cubic double perovskite strontium aluminum niobate(100) was studied in r²SCAN, where its γ$_{surf}$ equals 1.4 J/m^2. Within r²SCAN, the (1-11) surface of Hf3ZrO8 (P1) (remark: may be polar) is found to have a γ$_{surf}$ of 1.6 J/m^2. In$_{5}$PbSb$_{3}$Te(03-1) (P1) was studied in r²SCAN+rVV10, where its γ$_{surf}$ equals 0.5 J/m^2. The (111) facet of platinum indium germanide PtInGe (F-43m) was studied in r²SCAN, where its γ$_{surf}$ equals 0.8 J/m^2. Within r²SCAN, the (111) facet of Mg-Cu-In compound MgCu$_{4}$In (F-43m) is found to have a γ$_{surf}$ of 1.4 J/m^2. The (331) surface of Sr2AuSb (Fm-3m) was studied in r²SCAN, where its γ$_{surf}$ equals 0.6 J/m^2. C40 tantalum disilicide(10-12) (P6$_{4}$22) was studied in r²SCAN, where its γ$_{surf}$ equals 2.3 J/m^2. Within r²SCAN, the (11-21) surface of ScCuGe (P-62m) is found to have a γ$_{surf}$ of 1.5 J/m^2. Within r²SCAN, the (130) facet of thorium aluminum carbide ThAl$_{4}$C$_{4}$ (I4/m) is found to have a γ$_{surf}$ of 1.5 J/m^2. Within r²SCAN, cadmium hafnate(0001) (R-3) is found to have a γ$_{surf}$ of 0.8 J/m^2. As measured, InP (F-43m) has a surface energy of 0.86 J/m² (single crystal, (110) face, indentation bend fracture). Within r²SCAN, wurtzite indium phosphide(10-10) (P6$_{3}$mc) is found to have a γ$_{surf}$ of 0.6 J/m^2. Within r²SCAN+rVV10, the (001) surface of NbBr4 (C2/m) is found to have a γ$_{surf}$ of 0.1 J/m^2. The (211) surface of MnP-type ZrTe (Pnma) was studied in r²SCAN, where its γ$_{surf}$ equals 0.9 J/m^2. Within r²SCAN, the (111) facet of Ru-In compound RuIn$_{3}$ (P4$_{2}$/mnm) is found to have a γ$_{surf}$ of 1.1 J/m^2. Within r²SCAN, the (211) surface of Li2MgCl4 (Imma) is found to have a γ$_{surf}$ of 0.3 J/m^2. In$_{3}$AsSe$_{3}$(10-11) (R3m) was studied in r²SCAN+rVV10, where its γ$_{surf}$ equals 0.3 J/m^2.